DFT results

rev-vdW-DF2//r²SCAN+rVV10 gives the reaction O-H* + O-SiMe2(NMe2)* → (O)2SiMe2* + HNMe2 (later ligand exchange; following O-H* + SiMe2(NMe2)2 → O-SiMe2(NMe2)* + HNMe2; the grafted Si is bonded to one O of the surface) on non-crystalline SiO₂ with 4.1 surface OH per nm² (1.45 nm² simulation cell) (remark: not checked against measurements; one patch of a glass that a learned potential made) a reaction energy with products at infinite separation of 0.26 eV, a reaction energy to the adsorbed products, before desorption of -0.07 eV and an energy needed to release the adsorbed product into the gas phase of 0.33 eV.
LAK with a full core hole on r²SCAN geometries gives an O atom (neighbours Ga at 1.95 Å (which has 5 O), In at 2.12 Å (6 O), In at 2.18 Å (6 O), In at 2.18 Å (6 O)) in amorphous In-Ga-Zn-O (In:Ga:Zn = 3:1:1) (defect-free, melt-quenched sample 3, broadened by 1 eV, energy scale aligned to the experimental peak of ZnO) (remark: not checked against measurements; a learned potential made the glass) an absolute height of the 1st of 2 peaks in the oxygen K-edge absorption spectrum of 1.22 Mb and a σ_abs at O K-edge peak 2 of 2 of 0.95 Mb.
r²SCAN+rVV10 gives CoCp(CO)2 adsorbed on fluorinated α-Al2O3(0001), with 15.3 bridging F per nm² (coverage 0.73 per nm², intact) (remark: not checked against measurements) an adsorption energy, defined as E(adsorbate/surface) − E(surface) − E(free adsorbate) of -0.48 eV.
DFT (PBEsol) gives the band of the Si-N stretch of NH2 bonded to Si (mixed with the motion of the slab's own bonds; one mode per cell) at the reacting site before the step Mo(CO)6 → Mo(CO)5* + CO on β-Si₃N₄(0001) with 6.0 NH₂/nm² and 6.0 NH/nm² (slab model with a cell area of 1.5 nm²) (remark: such values missed their lab check in r2SCAN+rVV10) a wave number (harmonic) of 828 cm⁻¹.
RPBE//rev-vdW-DF2 predicts that breakdown of CH₃C(CH₂)(CH₃)N already adsorbed on molybdenum (111) into CH₃C(CH₃)N* and CH₂* (remark: not checked against measurements) has a surface reaction energy ΔE, each adsorbate in its own cell of -0.25 eV.
r²SCAN+rVV10 gives the ligand transfer F* + BCl3 → Cl* + BFCl2, which hands Cl to the added Al atom (originally bonded to 5 F; already with 2 Cl in place of as many F) on (01-12) face of α-AlF₃ after addition of one AlF₃ formula unit (in-plane supercell area: 1.92 nm2) (remark: not checked against measurements; other bonds change too; the product has a lower form) a ΔE_rxn (separated reactants → separated products) of 0.33 eV and an energy of the desorbed gaseous product relative to its adsorbed state of 0.30 eV.
DFT (r2SCAN) predicts that Al-for-Ti substitution in amorphous Ru₅₀Ti₅₀ (arithmetic mean over sites) (remark: this method missed its lab check; a learned potential made the glass; only 1 site gave a value; sites were chosen for an easy hop of the host's atom) has a difference in vacancy-mediated diffusion activation energy from Ti self-diffusion, taken as barrier difference less vacancy binding energy of 0.13 eV.
DFT (r2SCAN) predicts that an O atom (bonded to 1 In and 2 Ga; 3.42 Å from the defect) at an O vacancy (charge +2; the missing O was bonded to 1 In and 2 Ga; nearest metals Ga at 2.4 Å, In at 2.5 Å, Ga at 2.9 Å, Ga at 2.9 Å and Ga at 3.3 Å) in amorphous In-Ga-Zn-O (In:Ga:Zn = 1:4:1) (remark: such values missed their lab check; a learned potential made the glass) has a ¹⁷O quadrupole coupling C_Q (eQV_zz/h) of 5.60 MHz and an electric-field-gradient (EFG) asymmetry η of 0.28.
harmonic transition-state theory on r²SCAN+rVV10//rev-vdW-DF2 gives the reaction Sc(Me-amd)* → Sc* + Me-amd* on Al/Sc-terminated Al3Sc(111) (Me-amd: N,N'-dimethylacetamidinate) (remark: the same calculation in rev-vdW-DF2 missed its lab check on barriers) a log10(kf/s⁻¹) at 200 °C of -9.9, a log10(kf/s⁻¹) at 300 °C of -6.1, a log10(kf/s⁻¹) at 400 °C of -3.5 and a log10(k_rev/s⁻¹) at 300 °C, per site at unit coverages of 5.5.
r²SCAN ΔSCF on r²SCAN+rVV10 geometries predicts that a Cl atom (bonded to Si, and to Ru of the surface) of intact adsorbed SiMe3Cl on bare Ru(0001) (coverage 0.99 per nm²) (remark: not checked against measurements; at best metastable, as a reacted form is lower) has a core-level Cl 2p3/2 binding-energy shift (relative to Cl bonded to Si in gaseous SiMe3Cl, after adding the adsorbate-free surface's work function) of -0.50 eV, an initial-state part of the Cl 2p3/2 shift (relative to Cl bonded to Si in gaseous SiMe3Cl, after adding the adsorbate-free surface's work function) of 2.09 eV and a final-state (screening) part of the Cl 2p3/2 shift (relative to Cl bonded to Si in gaseous SiMe3Cl, after adding the adsorbate-free surface's work function) of -2.59 eV.
r²SCAN with HSE06 band edges predicts that substitutional In on the Mg site (InMg) in tetragonal MgF₂ (dopant-favourable growth limit, (Δμ_In, Δμ_Mg) = (0, -4.01) eV with respect to the elements) (remark: not checked against measurements) has a formation energy at the VBM for charge state +1 of -4.80 eV, a formation energy at the VBM for charge state 0 of 1.88 eV, a formation energy at the VBM for charge state -1 of 8.88 eV and a formation energy with the Fermi level at midgap of -0.06 eV.
binary-encounter-Bethe (BEB) theory on Hartree-Fock orbitals with an ωB97M-V threshold gives gaseous RhCp(C4H6) (name: (butadiene)(cyclopentadienyl)rhodium) (remark: not checked against measurements; Hartree-Fock's electronic state may differ from DFT's) a 50 eV total electron ionisation (EI) cross-section of 24.2 Å², a 70 eV total electron ionisation (EI) cross-section of 25.6 Å², a 100 eV total electron ionisation (EI) cross-section of 25.1 Å², a 200 eV total electron ionisation (EI) cross-section of 20.1 Å², a 500 eV total electron ionisation (EI) cross-section of 11.9 Å² and a 1000 eV total electron ionisation (EI) cross-section of 7.22 Å².